compound & space group & case & method & result \\
\hline
tetragonal LaSF & P4/nmm, No. 129 & - & r²SCAN+rVV10 & net magnetic moment μ 0.0 μB per atom \\
orthorhombic SrIn$_2$Te$_2$Se$_2$ & Cccm, No. 66 & - & DD-RSH-CAM with spin-orbit coupling & offset of the lowest direct gap above the band gap calculated with DD-RSH-CAM 0.38 eV \\
orthorhombic Mo$_{12}$NiSi$_3$ & Pmmm, No. 47 & - & DFT-r2SCAN & computed bandgap energy 0.0 eV \\
cubic Cd$_3$BeTe$_4$ & P-43m, No. 215 & C interstitial defect & the study of a defect in DD-RSH-CAM (with r²SCAN+rVV10's lattice and size correction) & DD-RSH-CAM donor transition level below the conduction band minimum 0.85 eV; defect acceptor level above the VBM (DD-RSH-CAM) 1.55 eV; min(E$_T$ − E$_V$, E$_C$ − E$_T$) for the deepest defect level in DD-RSH-CAM 0.85 eV \\
Tb2Pt9Ge3 & C2/c & (201) surface & DFT-r2SCAN & surface formation energy 1.6 J/m² \\
monoclinic La$_{18}$Ni$_{12}$O$_{41}$ & Cm, No. 8 & - & r²SCAN+U & formation energy per atom -2.8 eV per atom \\
cubic BeTe (110) & F-43m, No. 216 & atoms: as cut & band alignment in G0W0 (on r²SCAN's bands) & G₀W₀ ionisation potential (IP) 6.02 eV; G0W0 electron affinity 2.78 eV \\
tetragonal Bi$_2$NiO$_6$ & P4$_2$/mnm, No. 136 & - & r²SCANh & computed bandgap energy 0.5 eV \\
BaThCd4 & P6/mmm & - & DFT-r2SCAN & net magnetic moment μ 0.0 μB per atom \\
cubic CoAl$_2$O$_4$ & Fd-3m, No. 227 & - & DFT-r2SCAN & net magnetic moment μ 0.0 μB per atom \\
monoclinic Ra$_5$ScO$_6$ & C2/m, No. 12 & - & DFT-r2SCAN & shear modulus G 36 GPa; modulus of elasticity in tension 91 GPa \\
monoclinic Au$_2$InAl (001) & P2$_1$/m, No. 11 & - & DFT-r2SCAN & surface formation energy 0.7 J/m² \\
rhombohedral ZnAlPSe & R3m, No. 160 & - & HSE06+D3 & net magnetic moment μ 0.0 μB per atom \\
tetragonal FeRh$_5$Ga$_4$ & P4/mmm, No. 123 & - & DFT-r2SCAN & density 10.46 g/cm^3; energy above the convex hull of competing phases 17 meV/atom; crystal binding energy relative to isolated atoms 4.96 eV per atom; DOS at E$_F$ 0.31 per eV per atom \\
hexagonal Zr$_{10}$Hg$_3$Sb$_3$ & P-62m, No. 189 & - & DFT-r2SCAN & density 8.72 g/cm^3; energy above the convex hull of competing phases -2 meV/atom; crystal binding energy relative to isolated atoms 4.65 eV per atom; DOS at E$_F$ 0.48 per eV per atom \\
trigonal Ti$_3$C$_2$ & P-3m1, No. 164 & no spin & DFT-r2SCAN & density 4.61 g/cm^3; crystal binding energy relative to isolated atoms 6.70 eV per atom; DOS at E$_F$ 0.589 per eV per atom \\